Simulation summary

iron bismuth hafnium oxide FeBi2HfO6 [P2_1/c], (010)-oriented surface, thickness t = 9.0 Å by PBEsol+DMFT -> computed band gap 2.22 eV
intermetallic PtPd2Ag6 [C2/m] by PBEsol (remark: without LO-TO splitting) -> highest zone-center phonon 190 cm⁻¹